Calculated properties

trimolybdenum silicide in No. 223, Nb_Si center, rich limits set by the pure elements or spontaneous vacancies, ignoring other compounds by optB86b-vdW on r2SCAN geometries (remark: not checked against measurements) → solution energy of Nb under Mo-rich conditions, relative to bulk Nb 0.91 eV, solution energy of Nb under Si-rich conditions, relative to bulk Nb 2.13 eV
Ni2Si in Pnma, Ar trapped at a vacancy of Si, Ar next to 10 Ni and 2 Si, including the vacancy's formation, Ar taken from Ar gas, removed Si referred to the pure element by RPBE on rescaled r2SCAN geometries (remark: not checked against measurements) → E_sol (no ZPE) 8.05 eV, heat of solution with the ZPE correction calculated in r2SCAN 8.09 eV